Crystal  Symmetry  Method  Result
Co1 F3 He1  P-6  r2SCAN+U  total magnetic moment per atom 0.00 Bohr magnetons per atom
TlTaO3  P4mm  r2SCAN  enthalpy of formation -2.40 eV atom⁻¹